Computed values

At the r2SCAN+rVV10 with HSE06 band edges level, trigonal SrZn2As2 (10-11) on an orthorhombic Cu2HgSiSe4 (010) substrate shows a valence-band edge of SrZn2As2 above that of Cu2HgSiSe4 of 1.33 eV and a conduction-band edge of SrZn2As2 above that of Cu2HgSiSe4 of 1.38 eV.
At the r2SCAN+rVV10 with HSE06 band edges level, the platinum dioxide/hafnium triselenide vdW heterojunction (remark: this method failed a lab check: barrier for holes) shows a valence-band edge of HfSe3 above that of PtO2 of 2.36 eV.
At the r2SCAN+rVV10 level, Fd-3m HfW2(100) on Cm AlGa3N4(010) [wurtzite (11-20)] shows a minimum atom–atom distance between film and substrate of 2.03 Å and an interface dipole of -0.362 eV.
At the r2SCAN+rVV10 with HSE06 band edges level, trigonal MgAl2C2 (0001) on an orthorhombic lanthanum borate (011) substrate shows a valence-band edge of MgAl2C2 above that of LaBO3 of 5.17 eV and a conduction-band edge of MgAl2C2 above that of LaBO3 of 0.966 eV.
At the r2SCAN+rVV10 level, P63/mmc NbSe2(0001) on I4/mcm CsN3(112) (remark: this method failed a lab check: work of separation) shows a work of separation (WoS) of 0.277 J/m2.
According to r2SCAN+rVV10, Imma Zn2SnO4(001) [spinel (100)] on Cmc21 BaMgF4(010) has a work of separation (WoS) of 0.948 J/m2, a minimum atom–atom distance between film and substrate of 2.03 Å and an interface dipole of 0.132 eV.
At the r2SCAN+rVV10 with HSE06 band edges level, orthorhombic ScAlN2 (110) [wurtzite (10-10)] on a rhombohedral MgAl2Se4 (0001) substrate, fit 2 shows a valence-band edge of ScAlN2 above that of MgAl2Se4 of 0.287 eV and a conduction-band edge of ScAlN2 above that of MgAl2Se4 of 2.54 eV.
According to r2SCAN+rVV10 with HSE06 band edges, cubic calcium telluride (100) on a cubic potassium chloride (100) substrate has a valence-band edge of CaTe above that of KCl of 4.37 eV and a conduction-band edge of CaTe above that of KCl of -0.203 eV.
At the r2SCAN+rVV10 level, a film of cubic niobium (110) on monoclinic yttrium orthosilicate (20-1) shows a minimum atom–atom distance between film and substrate of 2.05 Å and an interface dipole of 1.80 eV.
At the r2SCAN+rVV10 with HSE06 band edges level, hexagonal NdGa2 (0001) deposited on rhombohedral Bi2GeTe4 (0001) (remark: this method failed a lab check: a barrier's change between two metals on one substrate; 4f levels left out) shows a p-type barrier height of 1.07 eV.
According to DFT-HSE06, orthorhombic ZnSiN2 in Pna21 has a computed smallest direct gap of 5.16 eV.
According to r2SCAN+rVV10, a film of trigonal calcium metaantimonate (10-12) on trigonal barium antimonate (10-12) has a work of separation (WoS) of 2.56 J/m2, a minimum atom–atom distance between film and substrate of 1.99 Å and an interface dipole of 0.294 eV.
At the r2SCAN+rVV10 level, I4/mcm Ta2Si(112) on P63/mmc Ru(0001) shows a work of separation (WoS) of 4.87 J/m2, a minimum atom–atom distance between film and substrate of 2.34 Å and a work function of Ta2Si minus that of Ru of -1.07 eV.
According to r2SCAN+rVV10, BaO-terminated barium zirconate (001) with a zirconium (0001) overlayer has an interfacial spacing d of 2.55 Å.
According to r2SCAN+rVV10 with HSE06 band edges, rhombohedral cesium oxide (0001) on a cubic gallium arsenide (111)B substrate has a valence-band edge of Cs2O above that of GaAs of -0.177 eV and a conduction-band edge of Cs2O above that of GaAs of 0.784 eV.
According to r2SCAN+rVV10, the zirconium silicon selenide/1L-WSSe (S side down) contact has an unrelaxed work of separation W_sep of 0.292 J/m2, a height of the monolayer above the substrate surface of 3.37 Å, a contact work function of 4.91 eV and a change in E_vac after adding the 2D layer of -0.643 eV.